Relaxed structures from a DFT study of the reaction O-H* + GaMe3 → O-GaMe2* + CH4 (first ligand exchange) on chlorinated α-Al2O3(0001), with 5.1 terminal Cl and 5.1 bridging OH per nm²

They can include metastable forms and reference structures, such as a clean host or a free molecule. Learned potentials proposed many of the starting structures, and made any amorphous part.

A slab (Al56C2Cl14GaH19O84), relaxed in r2SCAN+rVV10 with the first 49 atoms held:
176
Lattice="12.5758 0 0 -6.2879 10.891 0 0 0 27.5" pbc="T T F"
Cl 7.958 1.451 6
Cl 3.473 2.996 6
Cl -1.035 4.543 6
Cl 7.07 6.114 6
Cl 2.557 7.667 6
Cl -1.926 9.218 6
Cl 6.163 10.778 6
H 1.761 1.189 7.833
H 9.84 2.75 7.829
H 5.354 4.301 7.833
H 0.86 5.86 7.831
H -3.632 7.416 7.831
H 4.453 8.972 7.831
H -0.038 10.528 7.832
Al 7.937 1.525 8.087
Al 3.446 3.079 8.087
Al -1.046 4.635 8.087
Al 7.04 6.192 8.087
Al 2.547 7.748 8.087
Al -1.944 9.303 8.087
Al 6.141 10.86 8.087
O 1.212 1.088 8.631
O 9.296 2.645 8.631
O 4.805 4.2 8.631
O 0.312 5.756 8.629
O -4.177 7.312 8.631
O 3.905 8.868 8.629
O -0.585 10.424 8.63
O 10.987 0.624 8.8
O 3.785 1.535 8.829
O 6.496 2.179 8.801
O -0.706 3.09 8.828
O 2.005 3.735 8.8
O 7.377 4.646 8.828
O -2.487 5.291 8.801
O 2.886 6.202 8.827
O 5.598 6.847 8.8
O -1.605 7.758 8.828
O 1.106 8.403 8.801
O 6.479 9.314 8.828
O -3.385 9.959 8.801
O 1.988 10.87 8.827
Al 5.338 1.126 9.641
Al 0.847 2.682 9.64
Al 8.931 4.238 9.641
Al 4.44 5.794 9.639
Al -0.051 7.349 9.64
Al -4.543 8.906 9.64
Al 3.542 10.462 9.64
Al 2.737 0.518 9.99
Al 10.818 2.077 9.982
Al 6.328 3.631 9.988
Al 1.837 5.19 9.984
Al -2.655 6.747 9.986
Al 5.426 8.3 9.985
Al 0.939 9.854 9.988
O 4.308 0.077 10.891
O 6.743 0.546 10.914
O 9.612 0.969 10.918
O -0.185 1.636 10.881
O 2.256 2.099 10.916
O 5.119 2.518 10.927
O 7.9 3.189 10.883
O 10.339 3.659 10.91
O 0.627 4.073 10.923
O 3.409 4.742 10.878
O 5.849 5.212 10.914
O 8.71 5.634 10.922
O -1.085 6.304 10.878
O 1.355 6.765 10.903
O 4.22 7.181 10.915
O 7.001 7.862 10.882
O -3.135 8.331 10.918
O -0.275 8.746 10.92
O 2.511 9.414 10.875
O 4.952 9.887 10.906
O -4.764 10.3 10.931
Al 12.555 0.006 11.736
Al 8.073 1.551 11.734
Al 3.583 3.114 11.732
Al -0.914 4.675 11.732
Al 7.172 6.231 11.733
Al 2.68 7.779 11.744
Al -1.801 9.337 11.75
Al 0.911 2.59 12.24
Al 9 4.146 12.24
Al 4.506 5.703 12.241
Al 0.019 7.257 12.24
Al -4.473 8.815 12.247
Al 3.599 10.358 12.239
Al 5.416 1.012 12.259
O 8.359 0.092 13.045
O 1.329 8.249 13.05
O 3.809 8.716 13.049
O 11.213 0.483 13.076
O 1.074 0.96 13.105
O 3.872 1.622 13.074
O 6.726 2.052 13.081
O 9.174 2.523 13.108
O -0.626 3.18 13.06
O 2.241 3.596 13.071
O 4.679 4.068 13.108
O 7.462 4.742 13.058
O -2.253 5.157 13.065
O 0.19 5.616 13.089
O 2.976 6.293 13.057
O 5.838 6.711 13.07
O 8.275 7.186 13.103
O -1.522 7.858 13.057
O 6.561 9.408 13.073
O -3.149 9.836 13.086
O -0.693 10.292 13.146
Al 2.637 0.522 13.985
Al 10.74 2.072 13.998
Al 6.252 3.636 13.994
Al 1.764 5.194 13.983
Al -2.719 6.746 14.001
Al 5.338 8.295 13.986
Al 0.933 9.801 14.108
Al 8.14 1.47 14.319
Al 3.637 3.025 14.332
Al -0.838 4.586 14.328
Al 7.239 6.145 14.328
Al -1.73 9.251 14.348
Al 6.317 10.795 14.346
Al 2.737 7.73 14.355
O 7.003 0.434 15.208
O 9.682 1.064 15.178
O 2.488 1.967 15.191
O 5.188 2.624 15.18
O -1.992 3.534 15.191
O 0.712 4.161 15.154
O 6.088 5.086 15.185
O 8.79 5.738 15.15
O 1.608 6.613 15.177
O 4.31 7.279 15.153
O -2.907 8.205 15.181
O -0.228 8.832 15.211
O 2.346 9.26 15.2
O 5.156 9.756 15.217
O -4.69 10.402 15.164
O -0.327 1.502 15.345
O 7.774 3.072 15.346
O -1.201 6.189 15.302
O 3.284 4.61 15.357
O 6.874 7.735 15.364
O -2.089 10.846 15.445
Al 3.583 10.312 15.762
Al 5.562 1.077 15.859
Al 1.031 2.614 15.882
Al 9.132 4.195 15.865
Al 4.635 5.734 15.878
Al 0.197 7.301 15.9
Al -4.346 8.851 15.884
H 11.666 1.382 16.112
H 7.227 2.972 16.144
H 2.697 4.539 16.128
H -1.694 6.076 16.133
H 6.294 7.638 16.138
H -2.711 10.759 16.186
Cl 5.918 1.384 17.996
Cl 1.002 2.642 17.986
Cl 9.079 4.314 17.963
Cl 4.631 5.804 17.982
Cl -0.027 6.951 17.969
Cl -4.309 8.989 17.985
Cl 3.52 10.469 17.984
H -0.062 9.339 19.156
Ga 7.908 0.319 19.42
H 9.555 2.223 19.732
C 0.68 9.608 19.9
H 1.373 8.776 20.018
C 8.66 1.885 20.246
H 7.936 2.698 20.27
H 0.178 9.8 20.85
H 8.913 1.603 21.271

A slab (Al56C3Cl14GaH23O84), relaxed in r2SCAN+rVV10 with the first 49 atoms held:
181
Lattice="12.5758 0 0 -6.2879 10.891 0 0 0 30" pbc="T T F"
Cl 7.958 1.451 6
Cl 3.473 2.996 6
Cl -1.035 4.543 6
Cl 7.07 6.114 6
Cl 2.557 7.667 6
Cl -1.926 9.218 6
Cl 6.163 10.778 6
H 1.761 1.189 7.833
H 9.84 2.75 7.829
H 5.354 4.301 7.833
H 0.86 5.86 7.831
H -3.632 7.416 7.831
H 4.453 8.972 7.831
H -0.038 10.528 7.832
Al 7.937 1.525 8.087
Al 3.446 3.079 8.087
Al -1.046 4.635 8.087
Al 7.04 6.192 8.087
Al 2.547 7.748 8.087
Al -1.944 9.303 8.087
Al 6.141 10.86 8.087
O 1.212 1.088 8.631
O 9.296 2.645 8.631
O 4.805 4.2 8.631
O 0.312 5.756 8.629
O -4.177 7.312 8.631
O 3.905 8.868 8.629
O -0.585 10.424 8.63
O 10.987 0.624 8.8
O 3.785 1.535 8.829
O 6.496 2.179 8.801
O -0.706 3.09 8.828
O 2.005 3.735 8.8
O 7.377 4.646 8.828
O -2.487 5.291 8.801
O 2.886 6.202 8.827
O 5.598 6.847 8.8
O -1.605 7.758 8.828
O 1.106 8.403 8.801
O 6.479 9.314 8.828
O -3.385 9.959 8.801
O 1.988 10.87 8.827
Al 5.338 1.126 9.641
Al 0.847 2.682 9.64
Al 8.931 4.238 9.641
Al 4.44 5.794 9.639
Al -0.051 7.349 9.64
Al -4.543 8.906 9.64
Al 3.542 10.462 9.64
Al 2.735 0.52 9.987
Al 10.819 2.076 9.985
Al 6.328 3.632 9.987
Al 1.837 5.188 9.986
Al -2.655 6.744 9.986
Al 5.43 8.299 9.986
Al 0.938 9.856 9.986
O 4.308 0.078 10.88
O 6.746 0.546 10.913
O 9.61 0.964 10.922
O -0.183 1.634 10.879
O 2.255 2.102 10.913
O 5.118 2.52 10.924
O 7.901 3.19 10.879
O 10.339 3.657 10.912
O 0.627 4.076 10.923
O 3.41 4.746 10.879
O 5.848 5.214 10.912
O 8.711 5.632 10.923
O -1.082 6.302 10.879
O 1.357 6.769 10.912
O 4.22 7.188 10.922
O 7.003 7.857 10.879
O -3.134 8.326 10.913
O -0.271 8.744 10.924
O 2.511 9.414 10.879
O 4.95 9.881 10.912
O -4.762 10.299 10.923
Al 12.563 0.003 11.736
Al 8.071 1.56 11.736
Al 3.58 3.115 11.737
Al -0.912 4.671 11.736
Al 7.173 6.227 11.737
Al 2.681 7.782 11.736
Al -1.81 9.338 11.738
Al 5.407 1.03 12.245
Al 0.916 2.585 12.245
Al 9.001 4.141 12.245
Al 4.509 5.697 12.244
Al 0.017 7.253 12.245
Al -4.472 8.809 12.245
Al 3.611 10.365 12.243
O 8.36 0.068 13.058
O 11.224 0.488 13.069
O 1.088 0.954 13.102
O 3.868 1.624 13.059
O 6.733 2.043 13.07
O 9.172 2.51 13.102
O -0.622 3.18 13.058
O 2.241 3.599 13.07
O 4.68 4.066 13.104
O 7.461 4.735 13.058
O -2.25 5.155 13.068
O 0.189 5.622 13.103
O 2.97 6.292 13.056
O 5.835 6.71 13.068
O 8.274 7.178 13.102
O -1.521 7.848 13.059
O 1.343 8.267 13.07
O 3.781 8.734 13.103
O 6.564 9.403 13.057
O -3.148 9.823 13.071
O -0.71 10.29 13.104
Al 2.66 0.513 14.002
Al 10.744 2.069 14.001
Al 6.252 3.625 14.003
Al 1.761 5.18 14
Al -2.73 6.736 14.002
Al 5.355 8.29 13.999
Al 0.862 9.848 13.998
Al 8.139 1.465 14.334
Al 3.648 3.02 14.338
Al -0.843 4.574 14.336
Al 7.242 6.13 14.336
Al 2.75 7.686 14.335
Al -1.741 9.243 14.338
Al -6.231 10.798 14.334
O 6.984 0.41 15.18
O 9.69 1.05 15.155
O 2.491 1.968 15.184
O 5.2 2.605 15.154
O -2.001 3.523 15.18
O 0.71 4.161 15.156
O 6.084 5.08 15.182
O 8.794 5.717 15.152
O 1.593 6.635 15.18
O 4.302 7.274 15.151
O -2.898 8.192 15.183
O -0.187 8.829 15.155
O 5.188 9.745 15.176
O -4.68 10.384 15.153
O -0.312 1.497 15.353
O 7.775 3.054 15.359
O 3.284 4.612 15.36
O -1.211 6.166 15.353
O 6.877 7.72 15.358
O 2.385 9.278 15.365
O -2.104 10.834 15.364
Al 5.545 1.064 15.9
Al 1.047 2.617 15.899
Al 9.135 4.176 15.9
Al 4.644 5.734 15.901
Al 0.15 7.283 15.897
Al -4.341 8.842 15.901
Al 3.746 10.397 15.885
H 11.725 1.387 16.157
H 7.236 2.941 16.162
H 2.734 4.509 16.156
H -1.751 6.057 16.157
H 6.34 7.607 16.162
H 1.831 9.17 16.157
H -2.651 10.725 16.162
Cl 5.572 1.164 17.987
Cl 1.02 2.684 17.986
Cl 9.134 4.268 17.984
Cl 4.651 5.847 17.987
Cl 0.139 7.352 17.982
Cl -4.358 8.93 17.986
Cl 3.827 10.487 17.977
H 0.701 9.874 19.713
H 8.298 2.078 20.126
H 10.043 2.134 20.444
C 1.144 9.674 20.691
C 9.091 1.722 20.786
H 1.262 8.596 20.8
H 4.512 8.71 20.822
Ga 2.835 10.653 20.887
H 5.383 10.246 21.002
C 4.494 9.69 21.303
H 0.422 10.019 21.436
H 8.895 2.136 21.78
H 4.561 9.521 22.382

A slab (Al56C3Cl14GaH23O84), relaxed in r2SCAN+rVV10 with the first 49 atoms held:
181
Lattice="12.5758 0 0 -6.2879 10.891 0 0 0 30" pbc="T T F"
Cl 7.958 1.451 6
Cl 3.473 2.996 6
Cl -1.035 4.543 6
Cl 7.07 6.114 6
Cl 2.557 7.667 6
Cl -1.926 9.218 6
Cl 6.163 10.778 6
H 1.761 1.189 7.833
H 9.84 2.75 7.829
H 5.354 4.301 7.833
H 0.86 5.86 7.831
H -3.632 7.416 7.831
H 4.453 8.972 7.831
H -0.038 10.528 7.832
Al 7.937 1.525 8.087
Al 3.446 3.079 8.087
Al -1.046 4.635 8.087
Al 7.04 6.192 8.087
Al 2.547 7.748 8.087
Al -1.944 9.303 8.087
Al 6.141 10.86 8.087
O 1.212 1.088 8.631
O 9.296 2.645 8.631
O 4.805 4.2 8.631
O 0.312 5.756 8.629
O -4.177 7.312 8.631
O 3.905 8.868 8.629
O -0.585 10.424 8.63
O 10.987 0.624 8.8
O 3.785 1.535 8.829
O 6.496 2.179 8.801
O -0.706 3.09 8.828
O 2.005 3.735 8.8
O 7.377 4.646 8.828
O -2.487 5.291 8.801
O 2.886 6.202 8.827
O 5.598 6.847 8.8
O -1.605 7.758 8.828
O 1.106 8.403 8.801
O 6.479 9.314 8.828
O -3.385 9.959 8.801
O 1.988 10.87 8.827
Al 5.338 1.126 9.641
Al 0.847 2.682 9.64
Al 8.931 4.238 9.641
Al 4.44 5.794 9.639
Al -0.051 7.349 9.64
Al -4.543 8.906 9.64
Al 3.542 10.462 9.64
Al 2.735 0.52 9.987
Al 10.819 2.076 9.985
Al 6.328 3.632 9.987
Al 1.837 5.188 9.986
Al -2.655 6.744 9.986
Al 5.43 8.299 9.986
Al 0.938 9.856 9.986
O 4.308 0.079 10.88
O 6.746 0.546 10.912
O 9.609 0.964 10.922
O -0.183 1.634 10.879
O 2.255 2.102 10.913
O 5.118 2.52 10.924
O 7.901 3.191 10.879
O 10.339 3.658 10.912
O 0.627 4.076 10.923
O 3.41 4.746 10.879
O 5.848 5.214 10.912
O 8.711 5.632 10.924
O -1.082 6.302 10.88
O 1.356 6.769 10.912
O 4.22 7.188 10.922
O 7.003 7.857 10.879
O -3.135 8.326 10.913
O -0.272 8.743 10.924
O 2.511 9.414 10.878
O 4.949 9.881 10.911
O -4.762 10.3 10.922
Al 12.563 0.003 11.734
Al 8.071 1.56 11.735
Al 3.58 3.115 11.737
Al -0.912 4.671 11.737
Al 7.173 6.227 11.738
Al 2.681 7.782 11.735
Al -1.81 9.339 11.738
Al 5.407 1.031 12.245
Al 0.916 2.585 12.244
Al 9.001 4.142 12.246
Al 4.509 5.696 12.244
Al 0.017 7.253 12.245
Al -4.472 8.808 12.245
Al 3.611 10.365 12.243
O 8.359 0.067 13.056
O 11.224 0.488 13.067
O 1.088 0.955 13.102
O 3.867 1.624 13.06
O 6.732 2.044 13.069
O 9.172 2.51 13.101
O -0.622 3.18 13.057
O 2.241 3.599 13.07
O 4.68 4.066 13.103
O 7.462 4.735 13.06
O -2.25 5.156 13.07
O 0.189 5.622 13.103
O 2.97 6.292 13.056
O 5.835 6.711 13.068
O 8.274 7.178 13.105
O -1.522 7.847 13.06
O 1.343 8.268 13.069
O 3.781 8.734 13.102
O 6.564 9.403 13.055
O -3.148 9.823 13.071
O -0.711 10.29 13.102
Al 2.659 0.513 14.003
Al 10.744 2.069 14
Al 6.252 3.624 14.004
Al 1.761 5.18 14
Al -2.73 6.736 14.005
Al 5.356 8.289 13.997
Al 0.86 9.848 13.997
Al 8.138 1.465 14.332
Al 3.648 3.019 14.338
Al -0.843 4.575 14.336
Al 7.243 6.13 14.339
Al 2.751 7.686 14.335
Al -1.743 9.243 14.338
Al -6.23 10.798 14.332
O 6.982 0.411 15.178
O 9.689 1.05 15.151
O 2.49 1.969 15.186
O 5.199 2.605 15.155
O -2 3.523 15.179
O 0.71 4.162 15.154
O 6.084 5.08 15.182
O 8.795 5.716 15.158
O 1.593 6.636 15.181
O 4.303 7.274 15.152
O -2.899 8.192 15.186
O -0.188 8.83 15.152
O 5.188 9.744 15.172
O -4.68 10.385 15.154
O -0.313 1.496 15.353
O 7.774 3.053 15.357
O 3.283 4.613 15.357
O -1.207 6.165 15.361
O 6.876 7.722 15.356
O 2.387 9.277 15.368
O -2.104 10.835 15.363
Al 5.544 1.065 15.9
Al 1.044 2.618 15.9
Al 9.135 4.172 15.902
Al 4.643 5.733 15.899
Al 0.152 7.288 15.899
Al -4.343 8.843 15.903
Al 3.748 10.398 15.879
H 11.729 1.382 16.159
H 7.239 2.939 16.163
H 2.736 4.508 16.155
H -1.749 6.053 16.162
H 6.333 7.615 16.157
H 1.836 9.166 16.162
H -2.649 10.724 16.163
Cl 5.569 1.162 17.986
Cl 0.994 2.692 17.987
Cl 9.132 4.235 17.987
Cl 4.634 5.828 17.985
Cl 0.156 7.39 17.983
Cl -4.376 8.935 17.988
Cl 3.842 10.508 17.968
H 0.919 10.161 20.114
H 10.524 2.032 20.279
H 8.765 2.127 20.478
H 1.726 8.629 20.504
H 4.914 8.605 20.713
C 1.602 9.669 20.809
H 5.845 10.114 20.79
C 9.679 1.685 20.878
Ga 3.32 10.614 20.92
C 4.973 9.588 21.184
H 1.115 9.667 21.789
H 9.824 2.076 21.889
H 5.144 9.428 22.252

A slab (Al56C3Cl14GaH23O84), relaxed in r2SCAN+rVV10 with the first 49 atoms held:
181
Lattice="12.5758 0 0 -6.2879 10.891 0 0 0 30" pbc="T T F"
Cl 7.958 1.451 6
Cl 3.473 2.996 6
Cl -1.035 4.543 6
Cl 7.07 6.114 6
Cl 2.557 7.667 6
Cl -1.926 9.218 6
Cl 6.163 10.778 6
H 1.761 1.189 7.833
H 9.84 2.75 7.829
H 5.354 4.301 7.833
H 0.86 5.86 7.831
H -3.632 7.416 7.831
H 4.453 8.972 7.831
H -0.038 10.528 7.832
Al 7.937 1.525 8.087
Al 3.446 3.079 8.087
Al -1.046 4.635 8.087
Al 7.04 6.192 8.087
Al 2.547 7.748 8.087
Al -1.944 9.303 8.087
Al 6.141 10.86 8.087
O 1.212 1.088 8.631
O 9.296 2.645 8.631
O 4.805 4.2 8.631
O 0.312 5.756 8.629
O -4.177 7.312 8.631
O 3.905 8.868 8.629
O -0.585 10.424 8.63
O 10.987 0.624 8.8
O 3.785 1.535 8.829
O 6.496 2.179 8.801
O -0.706 3.09 8.828
O 2.005 3.735 8.8
O 7.377 4.646 8.828
O -2.487 5.291 8.801
O 2.886 6.202 8.827
O 5.598 6.847 8.8
O -1.605 7.758 8.828
O 1.106 8.403 8.801
O 6.479 9.314 8.828
O -3.385 9.959 8.801
O 1.988 10.87 8.827
Al 5.338 1.126 9.641
Al 0.847 2.682 9.64
Al 8.931 4.238 9.641
Al 4.44 5.794 9.639
Al -0.051 7.349 9.64
Al -4.543 8.906 9.64
Al 3.542 10.462 9.64
Al 2.736 0.519 9.989
Al 10.819 2.076 9.986
Al 6.328 3.631 9.986
Al 1.835 5.188 9.983
Al -2.655 6.746 9.988
Al 5.43 8.3 9.984
Al 0.937 9.856 9.987
O 4.308 0.076 10.884
O 6.746 0.545 10.915
O 9.61 0.964 10.922
O -0.182 1.632 10.88
O 2.254 2.101 10.91
O 5.119 2.518 10.922
O 7.901 3.19 10.879
O 10.339 3.659 10.913
O 0.626 4.077 10.92
O 3.408 4.745 10.873
O 5.848 5.213 10.905
O 8.711 5.633 10.922
O -1.085 6.305 10.883
O 1.353 6.769 10.91
O 4.219 7.188 10.917
O 7.005 7.86 10.877
O -3.13 8.329 10.921
O -0.274 8.742 10.929
O 2.511 9.413 10.878
O 4.951 9.881 10.911
O -4.759 10.299 10.927
Al 12.564 0 11.739
Al 8.071 1.558 11.738
Al 3.581 3.115 11.728
Al -0.912 4.672 11.734
Al 7.171 6.229 11.728
Al 2.68 7.782 11.73
Al -1.808 9.342 11.751
Al 0.916 2.579 12.243
Al 9.001 4.142 12.246
Al 4.508 5.696 12.236
Al 0.013 7.255 12.246
Al -4.468 8.813 12.249
Al 3.613 10.364 12.243
Al 5.407 1.029 12.252
O 2.968 6.292 13.046
O 8.365 0.068 13.059
O 11.226 0.488 13.068
O 1.091 0.954 13.113
O 3.859 1.617 13.054
O 6.736 2.043 13.072
O 9.174 2.51 13.1
O -0.622 3.18 13.053
O 2.236 3.599 13.061
O 4.676 4.069 13.086
O 7.459 4.732 13.056
O -2.252 5.16 13.072
O 0.186 5.623 13.102
O 5.832 6.707 13.052
O 8.277 7.18 13.099
O -1.521 7.85 13.086
O 1.34 8.267 13.07
O 3.785 8.732 13.097
O 6.567 9.408 13.058
O -3.145 9.825 13.097
O -0.705 10.284 13.111
Al 2.662 0.516 14.034
Al 10.745 2.068 13.994
Al 6.245 3.626 14.004
Al 1.762 5.178 13.99
Al -2.739 6.743 14.015
Al 5.36 8.287 13.998
Al 0.87 9.846 14.005
Al 8.148 1.469 14.341
Al 3.635 3.023 14.314
Al -0.847 4.573 14.329
Al 7.233 6.126 14.32
Al 2.756 7.684 14.322
Al -6.232 10.801 14.339
Al -1.736 9.255 14.362
O 5.178 2.612 15.109
O 4.299 7.271 15.147
O 6.993 0.402 15.179
O 9.7 1.049 15.156
O 2.488 1.979 15.185
O -2.005 3.523 15.168
O 0.704 4.167 15.154
O 6.078 5.083 15.181
O 8.78 5.722 15.151
O 1.6 6.63 15.165
O -2.911 8.212 15.223
O -0.183 8.815 15.188
O 5.186 9.749 15.182
O -4.684 10.395 15.181
O 3.275 4.613 15.332
O 6.851 7.723 15.282
O 2.387 9.273 15.34
O -0.313 1.506 15.355
O 7.78 3.044 15.386
O -1.218 6.159 15.374
O -2.052 10.858 15.404
Al 5.591 1.127 15.906
Al 1.044 2.624 15.897
Al 9.131 4.178 15.891
Al 4.632 5.728 15.893
Al 0.16 7.256 15.883
Al -4.39 8.839 15.905
Al 3.742 10.393 15.893
H 11.703 1.409 16.145
H 2.738 4.507 16.137
H 6.347 7.623 16.112
H 1.851 9.16 16.143
H 7.28 2.856 16.219
H -1.741 6 16.181
H -2.434 10.583 16.268
H -2.206 9.01 17.531
H -0.784 10.099 17.672
Cl 6.14 1.827 17.844
Cl 1.036 2.694 17.989
Cl 9.317 4.389 17.967
Cl 4.522 5.771 17.981
Cl 0.328 7.13 17.994
Cl -4.877 8.678 17.95
Cl 3.659 10.438 17.984
C -1.706 9.758 18.145
H -2.369 10.595 18.382
H -2.871 6.941 19.743
Ga -1.114 8.809 19.801
H 1.117 10.058 19.951
C -2.261 7.404 20.519
C 0.482 9.532 20.665
H -1.674 6.63 21.016
H 1.067 8.747 21.146
H -2.94 7.831 21.262
H 0.19 10.246 21.439

A slab (Al56C3Cl14GaH23O84), relaxed in r2SCAN+rVV10 with the first 49 atoms held:
181
Lattice="12.5758 0 0 -6.2879 10.891 0 0 0 30" pbc="T T F"
Cl 7.958 1.451 6
Cl 3.473 2.996 6
Cl -1.035 4.543 6
Cl 7.07 6.114 6
Cl 2.557 7.667 6
Cl -1.926 9.218 6
Cl 6.163 10.778 6.001
H 1.761 1.189 7.833
H 9.84 2.75 7.829
H 5.354 4.301 7.833
H 0.86 5.86 7.831
H -3.632 7.416 7.831
H 4.453 8.972 7.831
H -0.038 10.528 7.832
Al 7.937 1.525 8.087
Al 3.446 3.079 8.087
Al -1.046 4.635 8.087
Al 7.04 6.192 8.087
Al 2.547 7.748 8.087
Al -1.944 9.303 8.087
Al 6.141 10.86 8.087
O 1.212 1.088 8.631
O 9.296 2.645 8.631
O 4.805 4.2 8.631
O 0.312 5.756 8.629
O -4.177 7.312 8.631
O 3.905 8.868 8.629
O -0.585 10.424 8.63
O 10.987 0.624 8.8
O 3.785 1.535 8.829
O 6.496 2.179 8.801
O -0.706 3.09 8.828
O 2.005 3.735 8.8
O 7.378 4.646 8.828
O -2.487 5.291 8.801
O 2.886 6.202 8.827
O 5.598 6.847 8.8
O -1.605 7.758 8.828
O 1.106 8.403 8.801
O 6.479 9.314 8.828
O -3.385 9.958 8.801
O 1.988 10.87 8.827
Al 5.338 1.126 9.641
Al 0.847 2.682 9.64
Al 8.931 4.238 9.641
Al 4.44 5.794 9.639
Al -0.051 7.35 9.64
Al -4.543 8.906 9.64
Al 3.542 10.462 9.64
Al 2.735 0.52 9.987
Al 10.82 2.076 9.987
Al 6.328 3.631 9.986
Al 1.836 5.187 9.985
Al -2.656 6.744 9.984
Al 5.429 8.302 9.987
Al 0.938 9.855 9.985
O 4.31 0.076 10.877
O 6.748 0.545 10.913
O 9.613 0.965 10.927
O -0.186 1.635 10.884
O 2.253 2.102 10.912
O 5.121 2.52 10.92
O 7.903 3.188 10.883
O 10.339 3.657 10.914
O 0.625 4.074 10.925
O 3.41 4.746 10.877
O 5.848 5.215 10.91
O 8.711 5.632 10.921
O -1.083 6.301 10.879
O 1.356 6.767 10.907
O 4.219 7.188 10.921
O 7 7.86 10.879
O -3.136 8.326 10.911
O -0.272 8.743 10.92
O 2.513 9.415 10.877
O 4.952 9.886 10.918
O -4.764 10.299 10.926
Al 12.565 0.007 11.75
Al 8.073 1.555 11.741
Al 3.58 3.113 11.732
Al -0.913 4.671 11.736
Al 7.173 6.228 11.73
Al 2.678 7.784 11.73
Al -1.809 9.336 11.735
Al 5.413 1.027 12.243
Al 0.912 2.59 12.25
Al 9.001 4.136 12.244
Al 4.507 5.699 12.243
Al 0.017 7.249 12.242
Al -4.478 8.814 12.244
Al 3.616 10.367 12.248
O 3.875 1.625 13.043
O 8.365 0.071 13.059
O 11.222 0.492 13.095
O 1.083 0.954 13.099
O 6.738 2.043 13.069
O 9.176 2.51 13.123
O -0.633 3.177 13.067
O 2.241 3.603 13.071
O 4.683 4.065 13.093
O 7.462 4.735 13.053
O -2.255 5.154 13.067
O 0.186 5.621 13.101
O 2.968 6.284 13.059
O 5.834 6.714 13.067
O 8.27 7.182 13.096
O -1.522 7.85 13.053
O 1.341 8.261 13.056
O 3.787 8.734 13.097
O 6.562 9.41 13.071
O -3.147 9.823 13.066
O -0.706 10.287 13.104
Al 2.661 0.512 13.982
Al 10.747 2.069 14.029
Al 6.251 3.625 13.987
Al 1.757 5.176 14.02
Al -2.733 6.742 13.988
Al 5.353 8.299 14.008
Al 0.869 9.839 14.002
Al 8.144 1.456 14.344
Al 3.659 3.021 14.326
Al -0.856 4.577 14.331
Al 7.231 6.137 14.323
Al 2.748 7.678 14.321
Al -1.739 9.244 14.337
Al -6.23 10.819 14.364
O 2.5 1.952 15.14
O 5.209 2.603 15.145
O 0.684 4.167 15.15
O 8.785 5.732 15.14
O 4.297 7.274 15.147
O 6.983 0.408 15.182
O 9.693 1.041 15.192
O -2.018 3.537 15.205
O 6.084 5.076 15.168
O 1.593 6.638 15.185
O -2.901 8.193 15.178
O -0.191 8.823 15.158
O 5.194 9.756 15.209
O -4.671 10.386 15.156
O -1.222 6.174 15.334
O 2.365 9.278 15.283
O -0.262 1.526 15.412
O 7.774 3.049 15.374
O 3.293 4.591 15.376
O 6.871 7.72 15.361
O -2.099 10.832 15.36
Al 5.543 1.062 15.894
Al 1.114 2.658 15.908
Al 9.105 4.196 15.881
Al 4.64 5.73 15.891
Al 0.145 7.277 15.896
Al -4.344 8.84 15.891
Al 3.727 10.365 15.906
H 7.193 2.959 16.15
H -1.769 6.09 16.134
H 1.871 9.162 16.116
H -2.664 10.731 16.146
H -0.816 1.487 16.235
H 2.828 4.369 16.221
H 6.336 7.591 16.166
H 10.435 1.734 17.474
H -0.843 2.972 17.674
Cl 1.844 3.162 17.845
Cl 5.575 1.186 17.982
Cl 8.931 4.478 17.98
Cl 4.773 5.89 17.972
Cl 0.03 7.27 17.985
Cl -4.356 8.941 17.983
Cl 3.407 10.03 17.96
C 11.242 2.1 18.108
H -0.618 1.312 18.352
H 8.208 1.401 19.629
Ga 10.354 2.793 19.762
H -0.701 4.842 19.966
C 8.792 1.839 20.438
C -1.276 4.24 20.671
H 8.149 2.496 21.025
H 9.115 1.022 21.088
H -1.961 4.891 21.214
H -0.574 3.82 21.397
